Calculations on Al2Pd3Ca in P6/mmm with HSE yield a calculated band gap of 0.00 eV.
Calculations on the (001) Pd4W surface in I4/m (7.6-Å-thick slab) with WC yield a calculated band gap of 0.00 eV.
Calculations on the (100) Al2BAs3 surface in I-4m2 (9.4-Å-thick slab) with HSE yield a calculated band gap of 0.43 eV.
With HISS, we obtain for Nb2ZrBaO8 in P-3m1 a calculated band gap of 6.44 eV.
Calculations on the (110) TlBeCl3 surface in C2/m (13.5-Å-thick slab) with DFT-LDA yield a calculated band gap of 4.05 eV.
Calculations on Hg2SnZnPb4Te8 in C2/m with HSE yield a calculated band gap of 0.00 eV.
Calculations on the (100) GaPtMg2Sr surface in I4mm (8.7-Å-thick slab) with HISS+SOC yield a calculated band gap of 0.00 eV.
With HSE03, we obtain for CuWTa2 in P4/mmm a calculated band gap of 0.00 eV.
With HSE, we obtain for Mn2KRbCl6 in Cmmm a calculated band gap of 3.76 eV.
Calculations on the (010) BiIn2IrO8 surface in Cmmm (3.5-Å-thick slab) with GGA-PBEsol (remark: not the ground state; doubtful: the gap is so narrow that the bands may be crossed or inverted) yield a calculated band gap of 0.08 eV.
Calculations on the (100) Nb3N surface in Pnma (13.7-Å-thick slab) with HSE yield a calculated band gap of 0.00 eV.
Calculations on the (001) surface of AuAsTe in C2/m (13.1 Å film) with HSE (remark: doubtful) yield a calculated band gap of 0.32 eV.
With HSE, we obtain for ordered HfIn0.5Al0.5 in P4/mmm a calculated band gap of 0.00 eV.
With HSE, we obtain for Ga2Ir2Fe2TiHf in P-4m2 a calculated band gap of 1.25 eV.
Calculations on the (110) Pb4SSe2Te surface in P4/mmm (9.2-Å-thick slab) with HISS+SOC yield a calculated band gap of 0.29 eV.
Calculations on the (110) TiNaCs2Br6 surface in Fm-3m (15.4-Å-thick slab) with HSE yield a calculated band gap of 2.19 eV.